compound  case  theory  remark  net Ru growth per cycle (300 °C) [atoms/nm²]  net Ru growth per cycle (400 °C) [atoms/nm²]
thermal ALD of Ru on Ru(10-11) from Ru(C2H5)Cp(CO)2, then H2O  doses: 10 Pa for 2 s then 100 Pa for 10 s, with 5 s purges  a mean-field microkinetic model on optB88-vdW//rev-vdW-DF2 (worse than guessing on published processes)  this model missed its lab check; the model has no sink for the precursor's carbon, so any that stays limits growth; self-limited growth  3.1  3.5